formula & functional & remark & defect segregation energy, E$_{seg}$, from the NiSi$_2$ bulk to the boundary (negative for attraction) [eV] \\
\hline
diffusion of the Si self-interstitial along the Σ5 (210)[001] symmetric tilt grain boundary in fluorite NiSi2 & RPBE & not checked against measurements; the defect's lowest form includes an antisite, and might come apart & -3.37 \\